Calculated properties

Compound & Space group & Functional & E_form [eV per atom] \\
\hline
Mn2ThSi2 & No. 139 & r²SCAN & -0.64 \\
CuPt2Pd & No. 166 & r²SCAN & -0.11 \\
cubic Laves phase Ni2Gd & - & r²SCAN & -0.33 \\
IrCs2Cl4F2 & No. 12 & r2SCAN+rVV10 & -1.82 \\
Ir2Pr2O7 & No. 227 & r²SCAN & -2.15 \\
Al12Ga2Zn5 & No. 71 & r²SCAN & 0.07 \\
PbEuTe2 & P4/mmm & r2SCAN+rVV10 & -1.23 \\
CrV3C & No. 12 & r²SCAN & -0.26 \\
In3Cu8Y & No. 160 & r²SCAN & -0.16 \\
Ba2ZnAs2 & Ibam & r2SCAN+rVV10 & -1.17 \\
AlMnRu2 & No. 123 & r²SCAN & -0.46 \\
RhTi2 & No. 63 & r²SCAN & -0.62 \\